Computed values

aqueous cleavage of the Si-As bond of SiH2(OH)-AsH2 (a cluster model of arsenic-doped silicon) by water (helped by H3PO4), adduct-free direct pathway, 1 M etchant, 3 added explicit waters
functional: PBE0-D3(BJ)/SMD//B3LYP-D4
remark: this method missed its lab check
Gibbs free energy of activation ΔG‡ at 25 °C for the greatest climb from the reactants or any previously reached minimum: 69.0 kJ mol⁻¹
log10 of the per-bond transition state theory rate in s⁻¹ at 25 °C in 1 M etchant: 0.7

monoclinic zirconia, carbon-strontium pair (CO–SrZr), charge +2, at a 3-fold site of O, C1 symmetry, atom: the defect's C, with 2 O and 2 Zr as neighbours
functional: r2SCAN meta-GGA
remark: the structure may be metastable in r2SCAN
highest single-atom vibrational wavenumber with all other atoms frozen: 1096 cm⁻¹
middle principal Einstein frequency of the atom with the rest of the lattice held fixed: 1000 cm⁻¹
single-atom vibrational frequency in the softest direction with all other atoms frozen: 540 cm⁻¹

α-quartz SiO<sub>2</sub>(0001) with a silanol number of 9.7 OH/nm² (all geminal), etch step (*O)SiF3 + SF4(g) → *OSF3 + SiF4(g) (SF4 breaking the last Si-O back bond; once the site has reacted with 1 HF), 1.44 nm² slab model
functional: r²SCAN+rVV10
E<sub>HOMO</sub> (slab, before reaction, vs. vacuum): -8.18 eV
E<sub>LUMO</sub> (slab, before reaction, vs. vacuum): -1.93 eV
highest occupied orbital energy ε<sub>HOMO</sub> of the slab relative to E<sub>vac</sub> (post-step, any volatile product removed): -7.88 eV
slab LUMO energy vs. vacuum after reaction, with any gas-phase product removed: -3.12 eV

the reaction Al(N(CH3)2)3* → Al(N(CH3)2)2* + N(CH3)2* on Al-terminated RuAl(100) precovered with 16.1 O per nm², 1.61 nm² cell
functional: RPBE//rev-vdW-DF2
remark: the surface itself rearranges; counts from the reactant's rearranged layer; the top may be too high, as its layer is in a higher form than the reactant's; may include a further rebuilding of the surface; any barrier to entering the layer is left out; only an estimate, as no saddle converged
E<sub>a</sub>,app (from the gas-phase reactant): -0.03 eV